First-principles data

According to r²SCAN+rVV10, the reaction Mo(cht)(CO)3 → Mo(cht)(CO)2* + CO* (Mo(cht)(CO)3 = tricarbonyl(cycloheptatriene)molybdenum) at a full inhibitor layer of 3-hexyne (bound by hexyne → C6H9* + ½ H2; 3.4 per nm²) on clean W(110) surface (1.48 nm² of surface per supercell) (remark: an unconfirmed saddle) has a reacting Mo···C separation at the transition state of 3.19 Å and a reacting C···W separation at the transition state of 6.26 Å. At the r²SCAN+rVV10 level, the reaction Mo(CO)6 → Mo(CO)5* + CO* at a full inhibitor layer of aniline (bound by aniline → C6H6N* + ½ H2; 2.6 per nm²) on clean Mo(110) surface (1.54 nm² of surface per supercell) shows a d_short(Mo-C) of the reacting pairs at the TS of 2.18 Å and a reacting Mo-C distance at the transition state (longer of two) of 3.17 Å. At the r²SCAN+rVV10 level, the reaction MoCp2H2 → MoH2(C5H5)* + C5H5* (MoCp2H2 = bis(cyclopentadienyl)dihydridomolybdenum) at a full inhibitor layer of bis(dimethylamino)dimethylsilane (bound by SiMe2(NMe2)2 → SiC4H12N* + C2H6N*; 1.1 per nm²) on bare TiN(100) (1.78 nm² cell) shows a shortest of 5 reacting Mo–C distances in the TS geometry of 3.14 Å, a transition-state Mo···C separation, maximum of 5 reacting pairs of 4.61 Å, a reacting Mo···N separation at the transition state of 3.33 Å and a reacting C···Ti separation at the transition state of 3.88 Å.